Computed values

| crystal | symmetry | functional | theoretical bandgap energy [eV] |
|---|---|---|---|
| hexagonal lithium phosphide | P6_3/mmc | GW (G0W0 from PBEsol) | 1.47 |